Computed values

| Formula | Symmetry | Method | Result |
|---|---|---|---|
| La₂RhIrAl₄ | Amm2 | r²SCAN | electric field gradient V_zz at Ir 30.5 ×10²¹ V/m²; EFG asymmetry (Ir) 0.35; modulus of the iridium nuclear quadrupole coupling e²Qq/h 602 MHz; highest ν_NQR(Ir) 307 MHz |
| Sr₂AuAl₄Si₃ | P4̄m2 | r²SCAN | electric field gradient V_zz at Au -23.8 ×10²¹ V/m²; EFG asymmetry (Au) 0.00 |
| Zr3RhAu2Al3 | P-62m | r²SCAN | electric field gradient V_zz at Au -10.6 ×10²¹ V/m²; EFG asymmetry (Au) 0.00; modulus of the gold nuclear quadrupole coupling e²Qq/h 141 MHz; highest ν_NQR(Au) 70.3 MHz |
| La₆Ir₂In | C2/m | r²SCAN | electric field gradient V_zz at Ir 29.9 ×10²¹ V/m²; EFG asymmetry (Ir) 0.24; modulus of the iridium nuclear quadrupole coupling e²Qq/h 590 MHz; highest ν_NQR(Ir) 298 MHz |
| Ag2HgGeTeS3 | Cm | r2SCAN+rVV10 | electric field gradient V_zz at Hg 18.4 ×10²¹ V/m²; EFG asymmetry (Hg) 0.69; modulus of the mercury nuclear quadrupole coupling e²Qq/h 172 MHz; highest ν_NQR(Hg) 92.7 MHz |
| Y₂Pt₂Ga | Immm | r²SCAN | electric field gradient V_zz at Pt 34.3 ×10²¹ V/m²; EFG asymmetry (Pt) 0.39 |
| BaIrAuGa₂ | P4/mmm | r²SCAN | electric field gradient V_zz at Ir -2.17 ×10²¹ V/m²; EFG asymmetry (Ir) 0.00 |
| Mg2AuAl | P63/mmc | r²SCAN | electric field gradient V_zz at Au 8.50 ×10²¹ V/m²; EFG asymmetry (Au) 0.00 |
| Sr₂IrN₂ | I4/mmm | r²SCAN | electric field gradient V_zz at Ir -73.0 ×10²¹ V/m²; EFG asymmetry (Ir) 0.00 |
| Cu4Au4In | I4/m | r²SCAN | electric field gradient V_zz at Au -4.82 ×10²¹ V/m²; EFG asymmetry (Au) 0.73 |
| Ca2Pt2Ge3 | Cmcm | r²SCAN | electric field gradient V_zz at Pt -14.1 ×10²¹ V/m²; EFG asymmetry (Pt) 0.45 |
| La8CoNiIr2 | Cmmm | r²SCAN | electric field gradient V_zz at Ir -27.0 ×10²¹ V/m²; EFG asymmetry (Ir) 0.34; modulus of the iridium nuclear quadrupole coupling e²Qq/h 532 MHz; highest ν_NQR(Ir) 271 MHz |
| Pt2AlSi | P21/m | r²SCAN | electric field gradient V_zz at Pt -25.9 ×10²¹ V/m²; EFG asymmetry (Pt) 0.27 |
| NbCo₂Ir | Cmcm | r²SCAN | electric field gradient V_zz at Ir -9.81 ×10²¹ V/m²; EFG asymmetry (Ir) 0.32; modulus of the iridium nuclear quadrupole coupling e²Qq/h 194 MHz; highest ν_NQR(Ir) 98.5 MHz |
| PtSi₂ | Pnnm | r²SCAN | electric field gradient V_zz at Pt 24.3 ×10²¹ V/m²; EFG asymmetry (Pt) 0.36 |
| Cs2Tl2HgSe4 | P-1 | r2SCAN+rVV10 | electric field gradient V_zz at Hg -68.7 ×10²¹ V/m²; EFG asymmetry (Hg) 0.13; modulus of the mercury nuclear quadrupole coupling e²Qq/h 643 MHz; highest ν_NQR(Hg) 323 MHz |